Ba2Ag2SeTeF2 (space group P4mm, No. 99), Bi_Se center, site fraction 1/4 by HSE (remark: doubtful) => net spin moment of the cell 1 μB
AcCd2BiO6 (space group R3, No. 146), N_O center (site 1 of 2), site fraction 1/18 by r²SCAN => net spin moment of the cell 1 μB, largest spin moment on one atom 0.771 μB
zirconium titanate (space group I4_1md, No. 109), neutral V_O center (next to 2 Ti and 1 Zr), supercell size: 36 atoms by r²SCAN => net spin moment of the cell 2 μB, largest spin moment on one atom 0.390 μB
AgSbGa2S5, Ru_Sb center in a sheet, site fraction 1/4 by GGA-PBEsol (remark: doubtful: the moment doesn't fit the electron count, so bands are partly filled on this k-mesh) => net spin moment of the cell 0.725 μB, largest spin moment on one atom 0.068 μB
BaAl2O4 (space group P6322), Cd substituting for Al, 1 in 12 by r²SCAN => net spin moment of the cell 1 μB, largest spin moment on one atom 0.174 μB
inverse Heusler Fe2CoGe, Mo_Ge center, site fraction 1/8 by r²SCAN (remark: doubtful) => net spin moment of the cell 46.66 μB
Cd4Zn2S5Se (space group P3m1), Sb substituting for Cd (site 1 of 4), 1 in 12 by r²SCAN (remark: doubtful: the moment doesn't fit the electron count, so bands are partly filled on this k-mesh) => net spin moment of the cell 0.779 μB, largest spin moment on one atom 0.202 μB
TlIrCrO6 (space group P312, No. 149), neutral F_i center, supercell size: 27 atoms by M06-SX (remark: doubtful) => net spin moment of the cell 1 μB, largest spin moment on one atom 2.353 μB